DFT results

crystal & case & functional & remark & result \\
\hline
the reaction Ir(acac)(CO)2* → Ir(CO)2* + acac* on Ir(100) & acac: acetylacetonate & harmonic transition-state theory on optB88-vdW//rev-vdW-DF2 & the same calculation in rev-vdW-DF2 missed its lab check on barriers; it probably has a faster way to split; only an estimate, as no saddle converged & log10 of the forward rate coefficient in s⁻¹ at 200 °C 7.7; log10 of the forward rate coefficient in s⁻¹ at 300 °C 8.7; log10 of the forward rate coefficient in s⁻¹ at 400 °C 9.4; log10 of the reverse rate constant in s⁻¹ at 300 °C, per site at unit coverages 3.8; log10 of the reaction probability per incident gas molecule at 300 °C 0.0 \\
dissociation of adsorbed RhH(PF$_{3}$)$_{4}$ into adsorbed Rh(PF$_{3}$)$_{4}$ and H on O-precovered Rh(111) (7.6 O atoms per nm²) & 1.57 nm² surface supercell & harmonic transition-state theory on optB88-vdW//rev-vdW-DF2 & the same calculation in rev-vdW-DF2 missed its lab check on clean surfaces' barriers; an adsorbed state may be short-lived; it may split as it lands; the layer has a lower arrangement that the search missed; the search may have missed a lower arrangement of the layer; may be too fast, as any rise to the separated fragments isn't counted & log10 of the forward rate coefficient in s⁻¹ at 200 °C 2.9; log10 of the forward rate coefficient in s⁻¹ at 300 °C 4.5; log10 of the forward rate coefficient in s⁻¹ at 400 °C 5.6 \\
the reaction MoF6* → MoF5* + F* on Mo(321) precovered with 16.2 B per nm² & 1.11 nm² cell & harmonic transition-state theory on rev-vdW-DF2 & this method missed its lab check on clean surfaces' barriers; the surface itself rearranges; the search may have missed a lower arrangement of the layer; DFT didn't follow the whole path; may be too fast, as any rise to the separated fragments isn't counted & log10 of the forward rate coefficient in s⁻¹ at 200 °C 1.2; log10 of the forward rate coefficient in s⁻¹ at 300 °C 3.1; log10 of the forward rate coefficient in s⁻¹ at 400 °C 4.4; log10 of the reaction probability per incident gas molecule at 300 °C 0.0 \\